{"formula": "hydroxylated (0001) slab of wurtzite ZnO (bridging OH: 5.6 nm⁻²)", "case": "surface Zn atom (bonded to 5 O; 1.1 Å below the adsorbate-free surface's top heavy atom; one of 2 alike) beside intact adsorbed aniline, surface coverage 0.92 nm⁻²", "xc": "r2SCAN ΔSCF on r2SCAN+rVV10 geometries", "remark": "the slab has an unscreened polarization field; the slab's own field lowers the top's lines by roughly 0.2 eV against the substrate's; a bond of the surface opens", "Zn 2p3/2 core-level shift with respect to the substrate line [eV]": -0.03, "initial-state part of BE(Zn 2p3/2) − BE(substrate Zn 2p3/2) [eV]": -0.37}
{"formula": "InGaZnO4 (amorphous, 6.9 surface OH per nm²)", "case": "surface Zn atom (bonded to 4 O; 2.6 Å below the adsorbate-free surface's top heavy atom) beside the adsorbed product of the step O-ZrCl3* + H2O → O-ZrCl2(OH)* + HCl (earlier: ZrCl4 binds at O-H and loses Cl as HCl), surface coverage 0.86 nm⁻²", "xc": "HSE06 ΔSCF on r2SCAN+rVV10 geometries", "remark": "its lab check passed, but had no case like this; one small patch, and a learned potential made the glass; the surface is metastable, as it has a lower form; the product may have lower forms", "Zn 2p3/2 core-level shift with respect to the substrate line [eV]": 0.02}